Simulation summary

- single Ga atom on free-standing ML 1T-PtSe₂ with a top-bottom Se vacancy pair at the shortest possible separation: HSE06+rVV10 on r²SCAN+rVV10 geometries (remark: not checked against measurements; leaving the opening costs more) through-sheet diffusion barrier from where the atom lands 1.02 eV
- one Mn atom on free-standing pristine monolayer 1H-WSe2, at 2% biaxial tension: RPBE on r²SCAN+rVV10 geometries (remark: not checked against measurements; assumes that the spin changes freely) through-sheet diffusion barrier from where the atom lands 0.79 eV, activation energy for penetration of the sheet from its lowest-energy site 1.16 eV
- one scandium atom on free-standing monolayer 1H-MoTe₂ with oxygen in place of one tellurium of the upper face: HSE06+rVV10 on r²SCAN+rVV10 geometries (remark: not checked against measurements; a trap on the path costs more to leave; from below, a trap on the path costs more to leave; the highest hop lies on one face, not in the crossing) energy barrier for penetration through the sheet from above, measured from the landing site 2.46 eV, ΔE‡ for upward passage through the sheet, relative to the landing site on the lower face 0.59 eV
- one Ta atom on free-standing monolayer 1H-MoS2 with two S vacancies, one in each face and as close as they can be, at 4% biaxial tension: rev-vdW-DF2 on r²SCAN+rVV10 geometries (remark: not checked against measurements; leaving the opening costs more) through-sheet diffusion barrier from where the atom lands 1.82 eV
- single Y atom on freestanding InSe monolayer with one Se vacancy in the top Se layer: HSE06+rVV10 on r²SCAN+rVV10 geometries (remark: not checked against measurements; may not be converged; a trap on the path costs more to leave; from below, a trap on the path costs more to leave) energy barrier for penetration through the sheet from above, measured from the landing site 0.75 eV, ΔE‡ for upward passage through the sheet, relative to the landing site on the lower face 0.33 eV
- 1T-PtS₂ monolayer, free-standing, with one top-side S point vacancy and one Zr atom: RPBE on r²SCAN+rVV10 geometries (remark: not checked against measurements; a trap on the path costs more to leave; from below, a trap on the path costs more to leave; assumes that the spin changes freely) energy barrier for penetration through the sheet from above, measured from the landing site 2.37 eV, ΔE‡ for upward passage through the sheet, relative to the landing site on the lower face 0.19 eV
- Ca adatom on a free-standing 1H-MoTe₂ monolayer with a V_Te2 column vacancy (top and bottom Te of the same column missing): rev-vdW-DF2 on r²SCAN+rVV10 geometries (remark: not checked against measurements; assumes that the spin changes freely; leaving the opening costs more) through-sheet diffusion barrier from where the atom lands 1.25 eV
- single Ca atom on free-standing graphene with a six-atom vacancy (one ring removed) whose 6 edge atoms are each terminated by one F: HSE06+rVV10 on r²SCAN+rVV10 geometries (remark: not checked against measurements; a trap on the path costs more to leave; leaving the opening costs more) through-sheet diffusion barrier from where the atom lands 0.01 eV
- one N atom on free-standing monolayer h-BN with a four-atom hole (one N and its three neighbours) whose 6 rim atoms are replaced by O: r²SCAN+rVV10 (remark: r2SCAN+rVV10 missed the one such barrier measured; the atom probably desorbs more easily than it passes; changing places with one of the sheet's atoms may be far easier) permeation barrier across the sheet relative to the landing site 0.48 eV
- one Nb atom on free-standing monolayer 1H-MoS2 with Nb in place of one Mo: HSE06+rVV10 on r²SCAN+rVV10 geometries (remark: not checked against measurements; a trap on the path costs more to leave; assumes that the spin changes freely) through-sheet diffusion barrier from where the atom lands 2.41 eV
- Ga adatom on free-standing single-layer 1H-MoS₂ containing three empty S columns about one ring: RPBE on r²SCAN+rVV10 geometries (remark: not checked against measurements; leaving the opening costs more) through-sheet diffusion barrier from where the atom lands 1.51 eV, activation energy for penetration of the sheet from its lowest-energy site 1.19 eV
- one O atom on free-standing graphene with a Stone-Wales defect: r²SCAN+rVV10 (remark: r2SCAN+rVV10 missed the one such barrier measured; bonds of the sheet break open; only between two bound sites, not for getting free) permeation barrier across the sheet relative to the landing site 2.25 eV
- one Re atom on unsupported monolayer hexagonal BN containing a Stone-Wales defect: HSE06+rVV10 on r²SCAN+rVV10 geometries (remark: not checked against measurements) energy barrier for penetration through the sheet from above, measured from the landing site 3.11 eV, ΔE‡ for upward passage through the sheet, relative to the landing site on the lower face 3.11 eV
- single N atom on free-standing 1H-MoS₂ (monolayer), O_S substitutional defect on the upper face: rev-vdW-DF2 on r²SCAN+rVV10 geometries (remark: r2SCAN+rVV10 missed the one such barrier measured; the atom probably desorbs more easily than it passes; partly strain, at r2SCAN+rVV10's lattice constant) penetration barrier from the landing site, approaching from above 1.41 eV, ΔE‡ for passage from below, landing-site reference 1.39 eV, through-sheet barrier measured from the most strongly bound site 1.67 eV
- one Cl atom on freestanding h-BN monolayer with a V_B defect having its 3 rim sites occupied by substitutional O: r²SCAN+rVV10 (remark: r2SCAN+rVV10 missed the one such barrier measured; bonds of the sheet break open; the atom probably desorbs more easily than it passes) permeation barrier across the sheet relative to the landing site 3.47 eV
- single calcium atom on free-standing monolayer 1H-MoS₂ with O in place of both S atoms of one column: HSE06+rVV10 on r²SCAN+rVV10 geometries (remark: not checked against measurements; assumes that the spin changes freely) through-sheet diffusion barrier from where the atom lands 5.35 eV